DFT results

We ran ωB97M-V//ωB97X-D3(BJ) on the gas-phase dissociative electron attachment e⁻ + SiCl2(NMe2) → SiCl2 + NMe2⁻ (remark: not checked against measurements) and found that its E_th (thermochemical, 0 K) is 1.64 eV.

We ran CCSD(T)//ωB97X-D3(BJ) on the gas-phase electron-impact dissociative ionization BH2(AsH3) + e⁻ → AsH3⁺ + BH2 + 2e⁻ (remark: not checked against measurements; the neutral has a lower form) and found that its E_th (thermochemical, 0 K) is 10.73 eV.

When S at the Σ5 (210)[001] symmetric tilt grain boundary in fcc Ag (one solute atom per 0.75 nm²) is calculated with PBEsol (remark: the same calculation in r2SCAN missed its lab check), the ΔE_seg for the most stable segregation site, bulk Ag substitutional reference (negative = attractive) is -0.64 eV.

When benzenethiol adsorbed on bare Mo(110) slab (1.12 nm² supercell, gas pressure 10 Pa) is calculated with transition-state theory on r2SCAN+rVV10, the log10 of the equilibrium fractional coverage by the intact molecule at 250 °C, ignoring reactions is 0.0.

We ran LAK on r2SCAN geometries on heavily silicon-doped InP (F-43m, 1.2×10²¹ dopant atoms/cm³ on 6.25% of the phosphorus sites) (periodic impurity array (q = 0), undoped r2SCAN+rVV10 latt. params., w/o SOC) (remark: not checked against measurements) and found that its number of free holes contributed by each dopant atom is 1.

When the gas-phase dissociation Ag(CNMe) → Ag + CNMe (CNMe: methyl isocyanide) is calculated with ωB97M-V//ωB97X-D3(BJ) (remark: not checked against measurements), the bond dissociation energy (BDE) at 0 K is 0.24 eV.

When CaHfO3 perovskite ((001) film, -1% epitaxial strain, P21/m phase, pseudocubic a ≤ b, monodomain, at constant strain and T = 0 K) is calculated with r2SCAN+rVV10 with PBEsol's Born charges and ε∞ (remark: not checked against measurements), the out-of-plane dielectric constant between fields of ±1 MV/cm is 24.8, the field-induced polarization perpendicular to the film at 1 MV/cm is 2.11 μC/cm2 and the stored energy density U (E = 1 MV/cm, out of plane) is 1.05 J/cm³.

We ran transition-state theory on r2SCAN-D4//PBE0-D3(BJ) on the gas-phase reaction SiF3(OiPr) → SiHF3 + Me2CO (remark: not checked against measurements) and found that its log10 k∞ (s⁻¹) at 200 °C is -17.1, its log10 k∞ (s⁻¹) at 300 °C is -11.8 and its log10 k∞ (s⁻¹) at 400 °C is -8.1.